Simulation summary

HSE06 (relaxed in HSE06) + transition-state theory with r2SCAN prefactors gives H at an interstitial site in low-density amorphous InGaZnO4, ρ = 5.53 g cm⁻³ (N = 168 atoms, sample 5) (remark: a learned potential made the glass; the activation energy is too high, to judge by measurements) a log10 of the defect's diffusivity in cm²/s (at 100 °C, Fermi level at the conduction band minimum, with trapping at charge -1) of -21.5, a log10 of the defect's diffusivity in cm²/s (at 200 °C, Fermi level at the conduction band minimum, with trapping at charge -1) of -17.3, a log10 of the defect's diffusivity in cm²/s (at 300 °C, Fermi level at the conduction band minimum, with trapping at charge -1) of -14.6 and a log10 of the defect's diffusivity in cm²/s (at 400 °C, Fermi level at the conduction band minimum, with trapping at charge -1) of -12.7.